Compound  Case  Method  Remark  Result
NiSi grown by thermal ALD on Ni/Si-terminated NiSi(111) with a Ni(EtCp)2 → SiH3Cl cycle  doses: 10 Pa for 2 s then 100 Pa for 10 s, with 5 s purges  a mean-field microkinetic model on r²SCAN+rVV10//rev-vdW-DF2 (worse than guessing on published processes)  this model missed its lab check; growth from the precursor alone may be false; the model has no sink for the precursor's carbon, so any that stays limits growth; no growth of NiSi; that may be false, as this functional puts deposition too far uphill  net Ni growth per cycle (100 °C) 0.00 atoms/nm²; net Si growth per cycle (100 °C) 0.012 atoms/nm²
thermal ALD of Ni on Ni(111) from Ni(tmeda)Cl2, then O3, then H2  doses: 10 Pa for 2 s then 100 Pa for 10 s then 100 Pa for 10 s, with 5 s purges, tmeda: tetramethylethylenediamine  a mean-field microkinetic model on RPBE//rev-vdW-DF2 (worse than guessing on published processes)  this model missed its lab check; the model has no sink for the precursor's carbon, so any that stays limits growth; the precursor may be bound too weakly, as this method favours another spin; self-limited growth, with solid C favoured  net Ni growth per cycle (300 °C) 0.34 atoms/nm²